{"compound": "I⁺ fragment ion production via e⁻ + AlHI → AlH + I⁺ + 2e⁻ in the gas phase", "method": "CCSD(T)//ωB97X-D3(BJ)", "remark": "not checked against measurements", "thermochemical threshold at 0 K [eV]": 12.37}
{"compound": "amorphous GeS2", "system": "one H2 molecule, at one cell's bottleneck, centred 2.27 Å from the nearest atom of the undisturbed glass, closest contact H to S 2.56 Å", "method": "r2SCAN+rVV10", "remark": "not checked against measurements; a learned potential made the glass; the top is approximate, as no saddle converged", "activation energy of permeability (peak of the lowest-barrier path across the glass, gas-phase reference) [eV]": 0.30, "energy barrier for diffusion along the easiest path through the glass (highest point minus lowest-energy site) [eV]": 0.42, "zero-point contribution to the permeation barrier [eV]": 0.09}
{"compound": "Al3Sc", "space_group": "Pm-3m", "system": "Nb on Al's site at the coherent twin boundary on (111), a mirror twin", "method": "r2SCAN (VASP)", "net atomic charge of Nb from Bader analysis, site nearest the fault plane [e]": -0.5, "minimum Nb–Al separation for the site nearest the fault plane [Å]": 2.797, "Nb off-site displacement (site nearest the fault plane) [Å]": 0.22, "niobium Bader net charge away from the fault (bulk-like site) [e]": -0.4, "smallest niobium–aluminum separation well away from the fault [Å]": 2.826, "Nb off-site displacement (far from the fault plane) [Å]": 0.00}
{"compound": "clean (100) face of silicon with p(2×2)-ordered buckled dimers", "system": "band of the antisymmetric C-H stretch of CH2 bonded to C and N (the higher in wavenumber of 2 such; one mode per cell) at the reacting site after the step Hf(NEtMe)4 → Hf(NEtMe)3* + NEtMe*, slab model with a cell area of 1.2 nm²", "method": "PBEsol", "remark": "the product may have lower forms", "mean length of the bonds involved in the stretch [Å]": 1.111}
{"compound": "sinoite (disilicon dinitride oxide)", "system": "O(N)-V(N) associate, charge -2, atom: Si with 2 O at 1.64 to 1.73 Å, 1 N at 1.93 Å and 2 Si at 2.29 to 2.36 Å, 1.6 Å from the defect", "method": "HSE06 ΔSCF on r2SCAN geometries", "remark": "such values missed their lab check; the frozen core may make Si's shifts 10 to 20% too large", "Si 2p core-level binding energy shift from the defect-free crystal [eV]": -2.68}
{"compound": "bare Mo(110) slab", "system": "reaction [C4H4N]* + Mo(CO)6 → [C4H4N]Mo(CO)5* + CO at a full inhibitor layer of pyrrole (bound by pyrrole → C4H4N* + ½ H2; 4.6 per nm²), 1.54 nm² surface unit cell, gas-phase pressure of 10 Pa", "method": "transition-state theory on rev-vdW-DF2//r2SCAN+rVV10", "remark": "not checked against measurements; with estimated vibrations", "Arrhenius activation energy of the surface reaction starting from the adsorbed state at 250 °C [eV]": 0.90, "log10 of the surface reaction rate constant relative to the adsorbed state, k in s⁻¹, T = 250 °C": 0.3, "base-10 logarithm of the reverse rate coefficient in s⁻¹ at 250 °C": 7.6, "log10 of the reaction probability per surface collision at 250 °C": -12.6}
{"compound": "Ni_6 on clean GaN(10-10)", "system": "lowest-energy flat-lying configuration", "method": "r2SCAN+rVV10", "remark": "the flat form isn't level", "minimum intra-cluster Ni-Ni bond length [Å]": 2.29, "shortest adsorbate–N(surface) distance [Å]": 1.85, "Σq_Bader over the cluster atoms [e]": 0.76, "sum of the Hirshfeld spin moments of the cluster atoms [μB]": 4.1, "metal–support adhesion energy of the whole cluster, with the free cluster held in its adsorbed shape (positive if bound) [eV]": 11.09}
{"compound": "bare W(110)", "system": "reaction Mo(CO)6 → Mo(CO)5* + CO* at a full inhibitor layer of N,N-dimethylaniline (bound by PhNMe2 → C8H10N* + ½ H2; 2.0 per nm²), 1.48 nm² cell, gas at 10 Pa", "method": "transition-state theory on r2SCAN+rVV10", "remark": "not checked against measurements; with estimated vibrations", "log10 of the net rate per site in s⁻¹ at 150 °C, ignoring competing reactions": -1.4, "log10 of the net rate per site in s⁻¹ at 250 °C, ignoring competing reactions": -1.6, "log10 of the net rate per site in s⁻¹ at 350 °C, ignoring competing reactions": -1.7}
{"compound": "gaseous Si(allyl)H3", "system": "name: (allyl)silane", "method": "PBE0-D3(BJ)//ωB97X-D3(BJ)", "remark": "not checked against measurements", "vertical ionization energy [eV]": 9.26, "adiabatic ionization energy [eV]": 8.67}
{"compound": "S⁻ formation from gas-phase ScS by electron attachment with loss of atomic Sc", "method": "r2SCAN-D4//ωB97X-D3(BJ)", "remark": "not checked against measurements", "thermochemical threshold at 0 K [eV]": 3.21}
{"compound": "Si-O bond breaking by H2SO4(aq) in SiO2 modeled as a Si(OH)3-OSi(OH)3 cluster", "system": "associative route in 1 M pre-associated etchant with 3 extra explicit solvent waters", "method": "ωB97M-V/SMD//B3LYP-D4", "remark": "this method missed its lab check", "electronic energy of the exit-channel complex relative to the separated-reactant asymptote [kJ mol⁻¹]": -41.2}
{"compound": "gaseous NbFCl⁺", "system": "triplet, cation of: chlorofluoroniobium", "method": "r2SCAN-D4//ωB97X-D3(BJ)", "remark": "the singlet is spin-contaminated, so the true gap is probably about twice this", "E(singlet) − E(triplet) [eV]": 0.18}